| formula | symmetry | system | functional | result |
|---|---|---|---|---|
| diplatinum silicide (Pt2Si) | Fm-3m | - | SevenNet-l3i5 (machine-learned potential) | bulk modulus B_0 208 GPa |
| ZrHf2Y | Pmm2 | uniaxial strain ∥ [001]: +3.6% | DFT-PBE | calculated band gap 0.00 eV |